r2SCAN run on ScSbO4 (space group No. 82) finished: lattice constant a = 6.060 Å, lattice constant c = 8.705 Å
LDA run on MnZnS2 (space group No. 156), (11-20)-oriented surface, 5.8 Å thick (remark: not the ground state) finished: calculated band gap = 0.6 eV
PBE run on Cu2Sb (space group No. 129), (0 0 1)-oriented surface, 6.1 Å thick (remark: doubtful) finished: density of states within about 0.2 eV of the Fermi level = 0.375 states/eV per atom
optB88-vdW run on Cs2CoNiCl6 (space group P-3m1) finished: mean electron mass = 6.83 m_e
SCAN run on NiAs-type AlAs, (11-20)-oriented surface, 9.4 Å thick finished: work function = 5.2 eV
r2SCAN run on KNi2Se2 (space group No. 139), neutral vacancy on the nickel sublattice, 25-atom supercell finished: density of states within about 0.4 eV of the Fermi level = 1.023 states/eV per atom
rev-vdW-DF2 run on WMo3O12 (space group Amm2), sheet, 2 layers finished: cleavage energy = 0.3 J/m2
PBE run on LaLuRh6B4 (space group No. 191) finished: density of states within about 0.4 eV of the Fermi level = 0.386 states/eV per atom, shear modulus (Hill average) = 105.4 GPa, Young's modulus (Hill average) = 270.0 GPa, elastic constant C11 = 373.5 GPa, elastic constant C12 = 118.3 GPa, elastic constant C13 = 140.4 GPa
LDA run on CsBrF (space group No. 139), (1 1 0)-oriented surface, 12.1 Å thick finished: electron affinity = 3.4 eV
rSCAN run on Sc3Sb2AsSe3Te6, sheet (remark: doubtful) finished: ionization energy = 6.2 eV
r2SCAN run on Ga2AlN3 (space group No. 44), (0 1 0)-oriented surface, 19.1 Å thick finished: electron affinity = 3.6 eV
PBEsol run on hcp Re (space group No. 194), (11-20)-oriented surface, 12.4 Å thick finished: work function = 4.6 eV; vs expt.: work function 5.08 eV (single crystal, (11-20) face, clean surface, field emission)
rev-vdW-DF2 run on tetragonal HfO2, (1 0 0)-oriented surface, 10.8 Å thick finished: electron affinity = 2.3 eV; vs expt.: HfO2 (phase not stated): electron affinity 2.5 eV
PBEsol run on GaAl5As6 (space group No. 6) finished: calculated band gap = 1.3 eV
r2SCAN run on Pb4TeSSe2 (space group I4/mmm) finished: density = 7.865 g/cm³, mean distance to the nearest neighbour = 3.037 Å, lattice constant a = 6.245 Å, lattice constant c = 12.41 Å, mean distance from S to its 6 nearest neighbours = 3.055 Å, mean distance from Te to its 6 nearest neighbours = 3.177 Å
HSE06@PBE run on BiSbS3 (space group No. 160), sheet, 2L finished: calculated band gap = 1.1 eV